Calculations on FeSiZr in Pnma with DFT-r2SCAN yield a calculated energy gap of 0.00 eV.

Calculations on the Ga(Ge) defect in β-GeS2 (Wyckoff 4e, x = 0.17, y = 0.69, z = 0.78) with r2SCAN+rVV10 with HSE06 band edges yield an unpaired electron count at charge +1 of 0.00, an unpaired electron count at charge 0 of 1 and an unpaired electron count at charge -1 of 0.00.

With DFT-r2SCAN, we obtain for the IrO6RhSr2(010) surface in C2/m (outermost layer IrO6RhSr2, subsurface IrO6RhSr2) a surface energy γ of 1.75 J/m2.

With DFT-r2SCAN, we obtain for the Ag2InPtSc4(01-12) surface in R-3m (outermost layer Ag, subsurface Sc) a surface energy γ of 1.20 J/m2.